Computed values

crystal	symmetry	system	functional	remark	result	measured
2H-LiTaS2	-	-	HSE06 hybrid DFT	-	calculated electronic band gap 1.14 eV	-
calcite-type GaBO3	R-3c	-	HSE06 with spin-orbit coupling where it matters, over all directions	-	effective mass of electrons 0.59 m₀	-
Sr2HgS3	Fdd2	-	r2SCAN, averaged at 300 K, over all directions	-	direction-averaged hole mass 1.10 m₀	-
rhombohedral CaPdF6	R-3	-	r2SCAN+rVV10	-	compression modulus 32 GPa	-
tetragonal BeCdSi2P4	I-4	-	r2SCAN meta-GGA	-	compression modulus 90 GPa	-
rock salt BaO	-	Li in an interstitial position (Li_{i})	a hydrogen-like model (on r2SCAN's band mass)	a hydrogen-like estimate	donor level below the CBM 0.00 eV; depth ΔE of the deepest defect level from the closer of E_c and E_v 0.00 eV	-
monoclinic Ca5UN5	C2/m	-	HSE06 hybrid DFT	-	calculated electronic band gap 1.00 eV	-
Ca6TiO8	Fm-3m	(100) surface	r2SCAN meta-GGA	-	surface energy 0.74 J/m2	-
monoclinic GdDy3Ni4	Pm	-	r2SCAN meta-GGA	4f levels left out	calculated electronic band gap 0.00 eV	-
hexagonal YGa2	P6/mmm	-	r2SCAN meta-GGA	-	elongation of the crystal's equilibrium form 1; equilibrium morphology flatness 1.087; ⟨γ⟩_Wulff 1.15 J/m2; nanoparticle formation energy (size 5 nm) -0.577 eV atom⁻¹; Wulff crystal sphericity 0.91	-
hexagonal V5Si3B	P6_3/mcm	(21-30) facet	r2SCAN meta-GGA	-	surface energy 2.69 J/m2	-
tetragonal Rb3CdI5	I4/mcm	-	HSEsol	-	calculated electronic band gap 3.61 eV	-
orthorhombic Tl2SnTe3	Pnma	(120) facet	r2SCAN+rVV10	perhaps lowered by a distortion	surface energy 0.36 J/m2	-
rhombohedral Sc8HfN6	R-3	-	r2SCAN+rVV10	-	elongation of the crystal's equilibrium form 1; equilibrium morphology flatness 1.133; ⟨γ⟩_Wulff 1.64 J/m2; nanoparticle formation energy (size 5 nm) -1.591 eV atom⁻¹	-
monoclinic LiCuZrTe3	C2/m	-	r2SCAN meta-GGA	-	volume 26.9 A^3/atom	-
trigonal Sc2TeO6	P321	-	r2SCAN+D4	-	density ρ 4.92 g/cm³; E_hull (compound itself excluded from the hull) -74 meV atom⁻¹	-
orthorhombic Sc2CuSe	Cmcm	-	r2SCAN+rVV10	-	shear modulus μ 48 GPa; E 122 GPa	-
SrZrO3	Pnma	-	HSE06 hybrid DFT	-	calculated direct band gap 5.36 eV; calculated band gap with SOC 5.33 eV; density ρ 5.46 g/cm³; E_hull (compound itself excluded from the hull) -35 meV atom⁻¹	density = 5.48 g/cm³
triclinic Na4CrO4	P-1	-	r2SCAN meta-GGA	-	calculated direct band gap 1.69 eV	-
triclinic Pd13B2	P-1	(103) facet	r2SCAN meta-GGA	-	surface energy 1.59 J/m2	-
cubic UCo2	Fd-3m	-	DFT (PBEsol)	-	density ρ 14.94 g/cm³; E_hull (compound itself excluded from the hull) 11 meV atom⁻¹; D(E_F) 1.29 per eV per atom	density = 13.83 g/cm³ (C15)
tetragonal CuAu6Zn2	P4_2/mnm	-	r2SCAN meta-GGA	-	shear modulus μ 21 GPa; E 61 GPa	-
MgHgO2	R-3m	(01-12) surface	r2SCAN+rVV10	-	ionization energy 6.08 eV	-
cubic Mn3IrGe	P2_13	-	r2SCAN meta-GGA	-	minimum swap energy ΔE_swap over pairs of unlike atoms 0.63 eV	-
monoclinic BaCu10P4	C2/m	Ni in an interstitial position (Ni_{i})	r2SCAN meta-GGA	-	ΔM_tot of the cell on adding one Ni atom 0.00 Bohr magnetons	-
tetragonal SrCa2F6	I4/mmm	-	r2SCAN meta-GGA	-	shear modulus μ 40 GPa; E 103 GPa	-
cubic Laves phase HfFe2	-	(210) facet	r2SCAN meta-GGA	-	surface energy 2.74 J/m2	-
orthorhombic KAlSb4	Pnma	-	r2SCAN meta-GGA	-	volume 33.8 A^3/atom	-
hexagonal Tc3Ni	P6_3/mmc	(0001) facet	r2SCAN meta-GGA	on (0001), O next to Tc, H to Ni and Tc	r2SCAN dissociative adsorption energy of H2O (adjacent fragments) -1.32 eV	-
hexagonal Ti2Mn3Si	P6_3/mmc	(11-22) facet	r2SCAN meta-GGA	-	surface energy 2.16 J/m2	-
Mg32Si15As	Im-3m	-	r2SCANh	-	density ρ 2.09 g/cm³; E_hull (compound itself excluded from the hull) 9 meV atom⁻¹	-
ZnSiBi2	I-42d	-	r2SCAN meta-GGA	-	density ρ 6.94 g/cm³; E_hull (compound itself excluded from the hull) 193 meV atom⁻¹; cohesive energy 2.48 eV atom⁻¹; D(E_F) 0.01 per eV per atom	-